Q: What does r²SCAN+rVV10 give for NaCuSb2S4 in Pmn21?
A: The density is 4.10 g/cm³ and the cohesive energy is 3.41 eV/atom.